{"compound": "triclinic Al3GaS2Se4", "space_group": "P1", "method": "HSE06", "remark": "doubtful: it includes the strain energy of another functional's geometry", "mixing energy relative to Ga2SSe2 and Al2SSe2 in the Imm2 structure [meV/atom]": 1.276}